Calculated properties

At the r2SCAN level, Zn3BeTe4 [R3m] shows an electronic permittivity by r2SCAN of 7.57.
According to r2SCAN, Sr3Th3F16 [P31m] has an electronic permittivity by r2SCAN of 3.08.
At the r2SCAN level, SnIn$_{2}$ZnN$_{4}$ [Pmn2$_{1}$] shows an electronic permittivity by r2SCAN of 8.64.
According to r2SCAN, ordered Mg$_{0.75}$Zn$_{0.25}$S [I-42m] has an electronic permittivity by r2SCAN of 4.12.
At the r2SCAN level, MgBeS2 [I-42d] shows an electronic permittivity by r2SCAN of 4.36.
According to r2SCAN, Al5SbAs4 [I-4] has an electronic permittivity by r2SCAN of 8.70.
At the r2SCAN level, ZrIn$_{3}$Sc$_{2}$CuNa$_{4}$S$_{12}$ [P2/m] shows an electronic permittivity by r2SCAN of 6.24.
According to r2SCAN, tetragonal Al₂BiAs [#122] has an electronic permittivity by r2SCAN of 11.08.